First-principles data

Crystal & Symmetry & Theory & Result \\
\hline
Ir$_2$AgS$_4$ & P2/m, no. 10 & r2SCAN, from the optical spectrum & Drude plasma frequency 2.02 eV \\
RbPdH3 & Pm-3m & a learned potential, which relaxed it where DFT didn't & MLIP equilibrium volume V$_0$ 11.36 Å³ per atom; formation energy of the structure optimised solely with a machine-learnt potential -0.034 eV per atom; energy above hull after MLIP-only relaxation 189 meV/atom \\
Fe$_2$LaP$_2$ & I4/mmm, no. 139 & DFT (r2SCAN) & magnetic moment 0.00 μB/atom \\
Ti$_5$Na$_2$C$_3$O$_4$ & R$\bar{3}$m, no. 166 & DFT (r2SCAN) & formation enthalpy -2.03 eV per atom \\